We ran r2SCAN on Ca3GaN (Pm-3m) and found that its DOS within ~0.2 eV of E_F is 0.644 states/eV per atom, its Drude ħω_p (rms average over x, y and z) is 3.650 eV and its mean ρ_0 × λ over crystal directions is 16.78 10⁻¹⁶ Ω m².
When RuIr7 (Fm-3m) is calculated with PBEsol+SOC, the DOS within ~0.2 eV of E_F is 0.887 states/eV per atom.
When CoSn (P21/m) (in the AuSn lattice) is calculated with optPBE-vdW, the DOS within ~0.2 eV of E_F is 1.037 states/eV per atom, the average v_F is 2.892 10⁵ m/s, the spin polarisation near the Fermi level is -47.23 % and the highest spin magnetic moment among all atomic sites is 1.532 Bohr magnetons.
When CrIrTe (Cmcm) is calculated with vdW-DF2, the DOS within ~0.2 eV of E_F is 0.419 states/eV per atom.